First-principles data

| Formula | Case | Theory | Remark | Result |
|---|---|---|---|---|
| Ru(0001) (clean surface) | (benzene)(1,3-cyclohexadiene)ruthenium adsorbed on a full inhibitor layer of aniline (bound by aniline → C6H6N* + ½ H2; 1.9 per nm²), surface cell area 1.57 nm² | transition-state theory on r2SCAN+rVV10 | not checked against measurements; with estimated vibrations | Arrhenius activation energy of molecular desorption at 250 °C 0.95 eV; log10 of the prefactor of molecular desorption in s⁻¹ at 250 °C 17.9; log10(k_des/s⁻¹) for molecular desorption at 150 °C 6.5; log10(k_des/s⁻¹) for molecular desorption at 250 °C 8.7; log10(k_des/s⁻¹) for molecular desorption at 350 °C 10.2 |
| amorphous SiO2 surface bearing 4.1 OH groups per nm² | HfCl4 adsorbed on a full inhibitor layer of pivalic acid (bound by tBuCOOH + OH* → C5H9O2* + H2O; 2.8 per nm²), surface cell area 1.45 nm² | transition-state theory on HSE06-D3(BJ)//r2SCAN+rVV10 | not checked against measurements; one patch of a glass that a learned potential made; the slab has a lower form; with estimated vibrations | Arrhenius activation energy of molecular desorption at 250 °C 1.16 eV; log10(k_des/s⁻¹) for molecular desorption at 150 °C 4.0; log10(k_des/s⁻¹) for molecular desorption at 250 °C 6.7; log10(k_des/s⁻¹) for molecular desorption at 350 °C 8.5 |